Calculated properties

Compound & Symmetry & Case & Method & Remark & Spin density integrated over the atom's Voronoi cell [electrons] \\
\hline
monoclinic HfO2 & P21/c & Ti on Hf's site next to Zr on Hf's site, charge -2, spin 1, about C1 symmetry, nucleus: Hf with 7 O at 2.05 to 2.25 Å, 4.02 Å from the atom with the most spin & PBEsol on HSE06 geometries & - & 0.008 \\
monoclinic zirconia & - & interstitial H atom neighboring Nb replacing Zr, charge +1, spin 1/2, about C1 symmetry, nucleus: Zr with 7 O at 2.05 to 2.26 Å, 3.54 Å from the atom with the most spin & DD-PBE0 on HSE06 geometries & - & 0.004 \\
4H-silicon carbide & - & vanadium replacing Si neighboring Sc replacing Si, 4H polytype, charge -1, spin 1/2, on the quasi-cubic site of Si and the quasi-cubic site of Si, about C1 symmetry, nucleus: Si with 4 C at 1.83 to 1.90 Å, 3.15 Å from the atom with the most spin & r2SCAN on HSE06 geometries & - & 0.008 \\
silicon-I & - & In on a lattice site neighboring Au on a lattice site, charge -1, spin 1/2, about Cs symmetry, nucleus: Si with 4 Si at 2.36 Å, 3.82 Å from the atom with the most spin, mean of 2 alike & r2SCAN on HSE06 geometries & - & 0.030 \\
hexagonal lanthanum oxide & P$\bar{3}$m1 & vacancy on the La sublattice neighboring F replacing O, charge -3, spin 1/2, on the O site with 4 La at a mean 2.39 Å, about Cs symmetry, nucleus: La with 7 O at 2.37 to 2.80 Å, 3.86 Å from the atom with the most spin & r2SCAN on HSE06 geometries & - & 0.077 \\
zinc-blende gallium arsenide & - & vacancy on the As sublattice neighboring Si replacing As, charge +1, spin 1/2, about Cs symmetry, nucleus: Ga with 4 As at 2.45 to 2.47 Å, 4.02 Å from the atom with the most spin, mean of 2 alike & PBEsol on HSE06 geometries & this charge is never the stable one & 0.015 \\
rutile tin dioxide & P4$_2$/mnm & Pt replacing Sn, charge +1, spin 1/2, about D2h symmetry, nucleus: Sn with 6 O at 2.06 to 2.11 Å, 3.73 Å from the atom with the most spin, mean of 4 alike & DD-PBE0 on HSE06 geometries & - & 0.000 \\
quartz (silica) & P3$_2$21 & Sn replacing Si neighboring Hf replacing Si, charge +1, spin 1/2, about C1 symmetry, nucleus: Si with 4 O at 1.61 to 1.62 Å, 4.74 Å from the atom with the most spin & PBEsol on HSE06 geometries & - & 0.000 \\